Computed values

trigonal ordered Hf1.5Zr1.5C2N (P-3m1), neutral V_Zr defect (next to 3 C and 3 N), 36-atom supercell, elemental reference states
functional: PET-MAD-S 1.6 (machine-learned potential)
ΔEf: 6.22 eV

cubic Li2AuGe (F-43m), neutral V_Au defect, 32-atom supercell, elemental reference states
functional: r2SCAN+rVV10
remark: doubtful: it includes the strain energy of another functional's geometry
ΔEf: 1.88 eV

rhombohedral Pd2Te3 (R-3), neutral V_Pd defect (8-fold site), 40-site supercell, μ_Pd at the Pd-rich limit
functional: PET-MAD-S 1.6 (machine-learned potential)
ΔEf: 0.50 eV

tetragonal Ca2RhN2 (I4/mmm), neutral V_Ca defect, 25-atom supercell, elemental reference states
functional: GGA-PBEsol
ΔEf: 4.67 eV